First-principles data

C [Fd-3m], Pd_C defect, charge +1, spin 1/2, about C3v symmetry, nucleus: C with 4 C at 1.54 to 1.57 Å, 2.55 Å from the atom with the most spin, mean of 6 alike | r2SCAN on HSE06 geometries (remark: in a test radical the isotropic part was over 25% off the all-electron value) | isotropic ¹³C hyperfine coupling constant 7.25 MHz | ¹³C anisotropic hyperfine parameter b (A∥ = a + 2b) 1.37 MHz
4H-SiC [P63mc], F_i-B_Si, 4H polytype, charge -1, spin 1/2, on the quasi-cubic site of Si, about C1 symmetry, nucleus: C with 4 Si at 1.83 to 1.90 Å, 2.57 Å from the atom with the most spin | PBEsol on HSE06 geometries (remark: this charge is never the stable one) | isotropic ¹³C hyperfine coupling constant 32.4 MHz | ¹³C anisotropic hyperfine parameter b (A∥ = a + 2b) 3.76 MHz | spin density integrated over the atom's Voronoi cell 0.039 electrons